DFT results

## Ni5AuCo2 in I4/mmm
DFT (r2SCAN) results
magnetic moment: 0.9 μB per atom

## trigonal As1 P1 Sb2 Zr4 in P-3m1, (11-20) face, 9.6 Å thick layer
vdW-DF-C09 results
density of states within about 0.2 eV of the Fermi level: 0.490 states/eV per atom

## trigonal As4 Ca3 Cu2 Mn2 in P-3m1, point defect Zn(As) (3-fold site), 1/12 substitution
DFT-PBEsol results
substitution energy: 2.8 eV

## rhombohedral Pt2 Si2 Ti1 Zr1 in R3m, (11-20) face, 6.3 Å thick layer
DFT (r2SCAN) results
mean distance to the nearest neighbour: 2.486 Å
distance between the film's outermost nuclei: 4.541 Å
shortest distance between two atoms: 2.400 Å